Simulation summary

## rhombohedral cadmium titanate (space group R3c)
SevenNet-0+D3(BJ) (machine-learned potential) results
Hill shear modulus: 51.61 GPa
E$_{VRH}$: 137.0 GPa
elastic stiffness c11: 263.2 GPa
elastic stiffness c12: 133.6 GPa
elastic stiffness c13: 79.90 GPa
elastic stiffness c33: 150.5 GPa
expt.: CdTiO3 (perovskite, Pnma): shear modulus = 98 GPa (isotropic aggregate)

## trigonal MnMg$_4$S$_5$ (manganese magnesium sulfide) (space group P3m1)
SevenNet-l3i5 (machine-learned potential) results
Hill shear modulus: 18.17 GPa
E$_{VRH}$: 49.26 GPa
elastic stiffness c11: 84.00 GPa
elastic stiffness c12: 48.16 GPa
elastic stiffness c13: 40.97 GPa
elastic stiffness c33: 84.74 GPa

## rhombohedral B$_5$P$_3$N$_2$ (space group R3m)
PET-OMAD-S (machine-learned potential) results
Hill shear modulus: 151.7 GPa
E$_{VRH}$: 364.0 GPa
elastic stiffness c11: 364.0 GPa
elastic stiffness c12: 110.8 GPa
elastic stiffness c13: 88.15 GPa
elastic stiffness c33: 537.6 GPa

## cubic platinum dialuminide (space group Fm$\bar{3}$m), on the lattice of PtIn2
MACE-MPA-0 (machine-learned potential) results
Hill shear modulus: 29.99 GPa
E$_{VRH}$: 66.35 GPa
elastic stiffness c11: 65.47 GPa
elastic stiffness c12: 9.40 GPa
elastic stiffness c44: 31.36 GPa

## cubic ordered Sc$_{0.25}$In$_{0.75}$N (space group Pm$\bar{3}$m)
DFT (PBE) results
Hill shear modulus: 99.22 GPa
E$_{VRH}$: 248.6 GPa
elastic stiffness c11: 264.3 GPa
elastic stiffness c12: 119.3 GPa
elastic stiffness c44: 122.4 GPa
isotropic Poisson ratio (VRH): 0.253

## monoclinic TaMo$_7$ intermetallic (space group P2/m)
PET-OMat-S (machine-learned potential) results
Hill shear modulus: 104.1 GPa
E$_{VRH}$: 273.1 GPa

## SrWO4 (space group I41/amd)
r2SCAN meta-GGA results
Hill shear modulus: 23.17 GPa
E$_{VRH}$: 62.45 GPa
elastic stiffness c11: 132.7 GPa
elastic stiffness c12: 24.18 GPa
elastic stiffness c13: 38.76 GPa

## rhombohedral ZrHf$_6$C$_4$N$_3$ (space group R3m)
PET-OMat-S (machine-learned potential) results
Hill shear modulus: 161.9 GPa
E$_{VRH}$: 395.8 GPa
elastic stiffness c11: 451.3 GPa
elastic stiffness c12: 127.6 GPa
elastic stiffness c13: 138.4 GPa
elastic stiffness c33: 428.4 GPa

## Ga4Te2SeS (space group P3m1)
PBE+D3(BJ) results
Hill shear modulus: 17.44 GPa
E$_{VRH}$: 43.77 GPa
elastic stiffness c11: 81.12 GPa
elastic stiffness c12: 21.28 GPa
elastic stiffness c13: 13.90 GPa

## SnSiN2O (space group Cc)
SevenNet-0+D3(BJ) (machine-learned potential) results
Hill shear modulus: 43.51 GPa
E$_{VRH}$: 107.2 GPa
isotropic Poisson ratio (VRH): 0.232
polycrystalline longitudinal sound velocity: 5.452 km/s
transverse sound velocity v$_t$ of the polycrystalline aggregate: 3.222 km/s
Debye temperature Θ$_D$ from the average sound velocity: 429.8 K

## wurtzite Si$_{0.5}$Ge$_{0.5}$ (space group P6$_3$mc)
PET-OMAD-S (machine-learned potential) results
Hill shear modulus: 47.15 GPa
E$_{VRH}$: 117.5 GPa
total-energy difference E − E_Imm2: 4.47 meV/atom

## trigonal Mn$_3$Co$_6$Ga$_2$Si (manganese cobalt gallium silicide) (space group P$\bar{3}$m1)
MACE-MPA-0 (machine-learned potential) results
Hill shear modulus: 98.66 GPa
E$_{VRH}$: 250.6 GPa
elastic stiffness c11: 347.7 GPa
elastic stiffness c12: 114.3 GPa
elastic stiffness c13: 81.97 GPa
elastic stiffness c33: 381.3 GPa

## tetragonal GaPb$_2$SbO$_6$ (space group P4/mmm)
r2SCAN meta-GGA results
Hill shear modulus: 95.69 GPa
E$_{VRH}$: 241.8 GPa
elastic stiffness c11: 314.0 GPa
elastic stiffness c12: 111.5 GPa
elastic stiffness c13: 108.8 GPa

## SnSi4Ge5 (space group I-4m2)
PET-OMAD-S (machine-learned potential) results
Hill shear modulus: 37.11 GPa
E$_{VRH}$: 94.44 GPa
elastic stiffness c11: 127.2 GPa
elastic stiffness c12: 30.24 GPa
elastic stiffness c13: 50.45 GPa
elastic stiffness c33: 105.4 GPa

## hexagonal TaCu$_5$ intermetallic (space group P6$_3$22)
PET-MAD-S 1.6 (machine-learned potential) results
Hill shear modulus: 59.22 GPa
E$_{VRH}$: 158.3 GPa
elastic stiffness c11: 269.3 GPa
elastic stiffness c12: 140.9 GPa
elastic stiffness c13: 88.52 GPa
elastic stiffness c33: 284.1 GPa

## cubic lead hafnate (space group Pm$\bar{3}$m)
PET-OMat-S (machine-learned potential) results
Hill shear modulus: 87.43 GPa
E$_{VRH}$: 223.1 GPa
elastic stiffness c11: 321.1 GPa
elastic stiffness c12: 88.58 GPa
elastic stiffness c44: 72.16 GPa
isotropic Poisson ratio (VRH): 0.276

## β-zirconium
MEAM (force field) results
remark: doubtful: the cell is unstable against strain in DFT
Hill shear modulus: 35.83 GPa
E$_{VRH}$: 96.16 GPa
isotropic Poisson ratio (VRH): 0.342
polycrystalline longitudinal sound velocity: 4.752 km/s
transverse sound velocity v$_t$ of the polycrystalline aggregate: 2.330 km/s
Debye temperature Θ$_D$ from the average sound velocity: 274.1 K
expt.: Debye temperature = 212 K (bcc, approximate value); Zr (P63/mmc): Poisson's ratio = 0.33 (298 K, crystal bar); Zr (hcp, P63/mmc): shear modulus = 34.5 GPa, transverse speed of sound = 2.357 km/s (polycrystal, 97.6% purity, textured); Zr (hexagonal, P63/mmc): Young's modulus = 94.5 GPa (298 K), longitudinal speed of sound = 4650 m/s (298 K)

## rhombohedral CdBaC$_2$O$_6$ (space group R$\bar{3}$m), on the lattice of BaMgC2O6
MACE-MPA-0 (machine-learned potential) results
Hill shear modulus: 21.44 GPa
E$_{VRH}$: 60.34 GPa
elastic stiffness c11: 185.3 GPa
elastic stiffness c12: 97.60 GPa
elastic stiffness c13: 85.59 GPa
elastic stiffness c33: 112.5 GPa

## trigonal TaSi$_3$C$_4$ (space group P3m1)
PET-OMat-S (machine-learned potential) results
Hill shear modulus: 114.1 GPa
E$_{VRH}$: 287.1 GPa
elastic stiffness c11: 389.9 GPa
elastic stiffness c12: 92.17 GPa
elastic stiffness c13: 98.73 GPa
elastic stiffness c33: 426.1 GPa

## cubic SnZr$_3$Ge$_4$ (tin zirconium germanide) (space group P$\bar{4}$3m)
MACE-MPA-0 (machine-learned potential) results
Hill shear modulus: 3.82 GPa
E$_{VRH}$: 11.19 GPa
elastic stiffness c11: 58.53 GPa
elastic stiffness c12: 51.28 GPa
elastic stiffness c44: 3.95 GPa
isotropic Poisson ratio (VRH): 0.465

## cubic antiperovskite PbSr$_3$O
MACE-MPA-0 (machine-learned potential) results
Hill shear modulus: 33.66 GPa
E$_{VRH}$: 80.70 GPa
elastic stiffness c11: 81.30 GPa
elastic stiffness c12: 26.30 GPa
elastic stiffness c44: 38.53 GPa
isotropic Poisson ratio (VRH): 0.199

## monoclinic Pb$_4$Sn$_2$Se$_3$Te$_3$ (space group Cm)
MACE-MPA-0 (machine-learned potential) results
Hill shear modulus: 16.27 GPa
E$_{VRH}$: 41.18 GPa

## orthorhombic Ga$_4$Sb$_3$Bi (space group Amm2)
PET-OMAD-S (machine-learned potential) results
Hill shear modulus: 23.39 GPa
E$_{VRH}$: 59.95 GPa
total-energy difference E − E_P$\bar{4}$m2: 1.11 meV/atom

## ZrP2S6 (space group Fdd2)
MACE-MPA-0 (machine-learned potential) results
Hill shear modulus: 3.41 GPa
E$_{VRH}$: 8.89 GPa
isotropic Poisson ratio (VRH): 0.304
polycrystalline longitudinal sound velocity: 2.324 km/s
transverse sound velocity v$_t$ of the polycrystalline aggregate: 1.234 km/s
Debye temperature Θ$_D$ from the average sound velocity: 134.5 K